At the OFR2 level, Fe$_3$Ir (P4/mmm, No. 123) shows a volume of 12 Å³ per atom.
At the DFT-r2SCAN level, Zr2InN (P63/mmc) shows a volume of 17 Å³ per atom.
According to DFT-PBEsol, antiperovskite La$_3$InC has a volume of 28 Å³ per atom.
At the r²SCAN+rVV10 level, Ho$_2$InTe (Fm$\bar{3}$m, No. 225) shows a volume of 26 Å³ per atom.